Computed values

With HSE06, we obtain for Coᵢ in monoclinic ZrO₂ (space group No. 14) (remark: a lower state may be missing; less sure for a partly filled d or f shell; the host's gap may be too narrow; this method missed its lab check) a (3+/2+) defect level above the top of the valence band of 1.26 eV, a (3+/2+) defect level below the bottom of the conduction band of 4.01 eV, a (2+/+) defect level above the top of the valence band of 3.10 eV, a (2+/+) defect level below the bottom of the conduction band of 2.17 eV, a (+/0) defect level above the top of the valence band of 4.43 eV and a (+/0) defect level below the bottom of the conduction band of 0.84 eV.
Calculations on the intermediate in the aqueous cleavage of the Si-N bond of Si(OSi(OH)3)(OH)2-NHSiH3 (a cluster model of nitride with silica on it) by water (helped by H3PO4) (3 further explicit waters, etchant at 1 mol/L, associative path; at this point: adduct) with ωB97M-V/SMD//B3LYP-D4 yield a Wiberg bond index of the Si–N bond to the leaving group of 0.43, a net atomic charge of the silicon centre from intrinsic atomic orbitals of 1.87 e and an IAO partial charge of the leaving nitrogen atom of -0.93 e.
With B2GP-PLYP-D3(BJ)//ωB97X-D3(BJ), we obtain for the gas-phase ion-pair formation e⁻ + GaMe(dmae) → GaMe⁺ + dmae⁻ + e⁻ (dmae: 2-dimethylaminoethoxo) (remark: not checked against measurements) a 0 K thermochemical limit for the reaction of 8.97 eV.
Calculations on the reaction OH* + BuSH → SBu* + H2O (BuSH = butanethiol) on α-cristobalite SiO2(101) with 4.9 single silanols per nm² (1.63 nm² cell) with optB88-vdW//r2SCAN+rVV10 (remark: not checked against measurements; the gaseous product is hardly bound there) yield an E(adsorbed products) − E(separated reactants) of 0.33 eV.
Calculations on gaseous Hf(OH) (name: hydroxohafnium) with B2GP-PLYP-D3(BJ)//ωB97X-D3(BJ) (remark: not checked against measurements; not a one-electron transition, so may not be a spectrum's first strong band; more diffuse functions might bind the anion more; the ion is at best metastable) yield an anion VDE of -0.03 eV.
Calculations on the gas-phase dissociative electron attachment e⁻ + TaHF2 → TaHF⁻ + F with CCSD(T)//ωB97X-D3(BJ) (remark: not checked against measurements; a ground state's spin is unsure) yield a 0 K thermochemical limit for the reaction of 5.72 eV.
With harmonic transition-state theory on r2SCAN+rVV10//rev-vdW-DF2, we obtain for breakdown of CCHCHCCCO already adsorbed on rhodium (211) into CCHCHCC* and CO* (remark: the same calculation in rev-vdW-DF2 missed its lab check on barriers; the slab's lower magnetic state isn't used) a 200 °C forward rate constant, log10(k/s⁻¹) of 10.5, a 300 °C forward rate constant, log10(k/s⁻¹) of 11.1, a 400 °C forward rate constant, log10(k/s⁻¹) of 11.6 and a log10 of the reverse rate constant in s⁻¹ at 300 °C, per site at unit coverages of -0.6.
With transition-state theory on rev-vdW-DF2//r2SCAN+rVV10, we obtain for the reaction O-H* + MoOF4 → O-MoF4(OH)* on a-HfO₂ (6.7 OH/nm²) (1.19 nm² periodic slab, gas held at 10 Pa) (remark: this method missed its lab check on sticking probabilities; a higher saddle may lie on the way; includes a rearrangement of the surface; one patch of a glass that a learned potential made; other bonds change too; the adsorbed molecule has a nearly broken bond; the saddle may be that of another motion; with estimated vibrations) a log10(k/s⁻¹) from the adsorbed state at 250 °C of 0.2.
Calculations on an N atom (bonded to 3 H, and to Ir of the surface) of intact adsorbed NH3 on clean Ir(111) (areal coverage of 0.98 per square nanometer) with RPBE ΔSCF on r2SCAN+rVV10 geometries yield a N 1s core-level binding energy relative to E_F (calibrated against one experimental peak) of 400.12 eV.
Calculations on oxygen vacancy near the interface of silicon (001) with HfO₂ (defect 2.7 Å deep in amorphous HfO₂ from its interface (no. 1) with the top surface of (001)-oriented Si, at a site bound to 3 Hf) with r2SCAN (remark: one site in one model; one charge is only metastable; the same calculation in HSE06 missed its lab check) yield a +1/0 CTL with respect to the VBM of Si of 1.06 eV.
With ωB97M-V//ωB97X-D3(BJ), we obtain for the CH₃CH₂OH···Si(O)(OSiH₃)₃ reactant complex on the gas-phase pathway to CH₃CHOH + Si(OH)(OSiH₃)₃ (doublet; second reactant: a molecular model of a non-bridging oxygen, which is an Si-O radical; surface modeled: silica) (remark: not checked against measurements) a H − H(separated reactants) at 298 K of -37.7 kJ mol⁻¹.
With B2GP-PLYP-D3(BJ)//ωB97X-D3(BJ), we obtain for O⁻ formation from gas-phase ZrO by electron attachment with loss of atomic Zr (remark: not checked against measurements; a ground state's spin is unsure; an atom's spin-orbit lowering may be too small) a 0 K thermochemical limit for the reaction of 6.47 eV.
With RPBE//r2SCAN+rVV10, we obtain for the reaction Cl* + H* → HCl(g) (recombinative desorption) at neighbouring atoms of two dimers in one row (Si-Cl and Si-H) on (001)-(2×1) surface of Si₀.₅Ge₀.₅ strained to silicon (−2.0%), hydrogen-terminated away from the reaction site (in-plane supercell area 2.36 nm²) (remark: not checked against measurements; one random arrangement of the alloy) an overall reaction energy, products separated of 2.80 eV, an E_rxn, adsorbed final state, no desorption of 2.83 eV and an energy of desorption of the gaseous product of -0.03 eV.
With PBE0-D3(BJ)//ωB97X-D3(BJ), we obtain for the electron-induced heterolytic cleavage MoCl₂I → MoClI⁺ + Cl⁻ in the gas phase (remark: not checked against measurements) a 0 K thermochemical limit for the reaction of 8.74 eV.
With BEEF-vdW on rescaled rev-vdW-DF2 geometries, we obtain for a single aluminum atom substituted into the copper lattice 2.5 Å beneath the (110) face (remark: the same calculation in rev-vdW-DF2 missed its lab check on pure metals) an Al-for-Cu substitution energy vs. solid aluminum and copper of -0.66 eV and an E_segr from a like site at 3.7 Å depth to this site (negative if exothermic) of -0.02 eV.
Calculations on an In atom (bonded to 5 O and 1 H; to 6 O without the defect; 2.15 Å from the defect) at an O vacancy holding one H (charge -1; as H on metal; the missing O was bonded to 2 In and 1 Ga; nearest metals Ga at 1.9 Å, In at 2.2 Å, In at 2.5 Å, In at 3.5 Å and In at 3.7 Å) in a-InGaZnO (In:Ga:Zn = 3:1:1) with r2SCAN (remark: such values missed their lab check, which had only other elements; a learned potential made the glass; it may ionize in a larger cell; metals trap two of the electrons, and in HSE06 such forms are almost never as stable as charge +1) yield a quadrupole coupling constant C_Q of ¹¹⁵In of 253 MHz and an EFG asymmetry parameter η of 0.60.